Cd6InSb (space group I4/mmm) was studied in DFT (LDA), where its average volume per atom equals 22.0 A^3/atom. Within DFT-PBEsol, Ta6PdAu (space group P4/mmm) is found to have an average volume per atom of 17.2 A^3/atom. MnNbS4 (space group P2/m) was studied in r2SCAN+D3(BJ), where its electronic DOS in a window of about ±0.2 eV centered on the Fermi energy equals 0.353 states/eV per atom, its spin polarization around the Fermi energy equals 38.85 % and its maximum local spin moment equals 3.524 μ_B. Within PET-OMAD-S (machine-learned potential), MgHgSn2P4 (space group I-4) is found to have an elastic stiffness c44 of 39.17 GPa, a Voigt-Reuss-Hill Poisson ratio ν_VRH of 0.295, a longitudinal sound velocity vl (polycrystalline) of 4.510 km s⁻¹, a polycrystalline transverse sound velocity of 2.430 km s⁻¹ and an elastic Debye temperature θD of 276.8 K. Within HISS+SOC, CuIr7 (space group Fm-3m) (-1% biaxial strain in the (001) plane) is found to have an electronic DOS in a window of about ±0.2 eV centered on the Fermi energy of 0.634 states/eV per atom. Nb4Mo (space group R-3m) was studied in DFT-HSE06, where its electronic DOS in a window of about ±0.2 eV centered on the Fermi energy equals 0.783 states/eV per atom, its elastic stiffness c11 equals 217.2 GPa, its elastic stiffness c12 equals 210.1 GPa, its elastic stiffness c13 equals 175.0 GPa, its elastic stiffness c33 equals 244.1 GPa and its elastic stiffness c44 equals 64.53 GPa. MgCdCo2Ni2In2 (space group P-4m2) (at 4 GPa) was studied in DFT-PBEsol, where its relative volume variation equals -2.794 %. Within DFT-r2SCAN, MgTlO6Cl (space group P312) is found to have an elastic stiffness c33 of 193.6 GPa, an elastic stiffness c44 of 16.74 GPa, a Voigt-Reuss-Hill Poisson ratio ν_VRH of 0.365, a longitudinal sound velocity vl (polycrystalline) of 5.362 km s⁻¹, a polycrystalline transverse sound velocity of 2.473 km s⁻¹ and an elastic Debye temperature θD of 374.3 K. Within PET-OMAD-S (machine-learned potential), NbMo (space group C2/m) is found to have a K0 of 201 GPa. Within OFR2, Co2Ga3 (space group P-3m1) is found to have an electronic DOS in a window of about ±0.2 eV centered on the Fermi energy of 0.819 states/eV per atom. Pt2In (space group P6_3/mmc) (-2% biaxial strain in the (0001) plane) was studied in MACE-MPA-0 (machine-learned potential), where its average volume per atom equals 16.8 A^3/atom. Within HISS, Cs2Ge2Se5 (space group P2_1/c) is found to have a theoretical energy gap of 3.35 eV.